Compound & Symmetry & Case & Method & Remark & Electron work function [eV] & observed \\
\hline
(1 0 0) LaPd2Ge2 surface & I4/mmm & 8.7 Å thin film & DFT (r2SCAN) & - & 4.01 & - \\
(0 0 1) AuGa surface & Pnma & 12.7 Å thin film & DFT-PBE & - & 4.28 & - \\
Zr2CN & R-3m & (11-20) surface, 8.2 Å film & DFT-PBEsol & - & 3.04 & - \\
ordered PtGe0.5Si0.5 & - & slab model of the (100) surface, ~8 Å slab cut parallel to the {110} planes of the tetragonal parent structure & DFT (r2SCAN) & - & 4.99 & - \\
chromium antimony trisulfide & P3m1 & two-dimensional structure, 1-layer slab & DFT (LDA) & doubtful & 5.31 & - \\
TlGaSeTe & - & point defect As_Te in a sheet, dopant: As, 25% & PBE+D3(BJ) & doubtful & 4.84 & - \\
(1 0 0) C54-titanium disilicide surface & - & 4.8 Å thin film & DFT (LDA) & - & 4.15 & TiSi2 (Fddd): work function = 3.95 eV \\
(0 1 0) AuCdSn8 surface & C222 & 5.9 Å thin film & DFT-PBEsol & - & 3.87 & - \\
ZrTiSnSe6 & - & point defect V_Se^× (next to 1 Sn and 2 Zr) in a sheet, supercell of 27 atoms & DFT (LDA) & - & 5.49 & - \\
(10-10) hafnium nitride surface & P63/mmc & 10.9 Å thin film & DFT (r2SCAN) & - & 3.97 & HfN (Fm-3m): work function = 3.7 eV \\
MnNi2Si & - & slab model of the (110) surface, slab thickness of about 8 Å & vdW-DF-C09 & - & 4.57 & - \\
(1 1 0) RuGe surface & Pm-3m & 17.0 Å thin film & DFT-PBEsol & - & 4.87 & - \\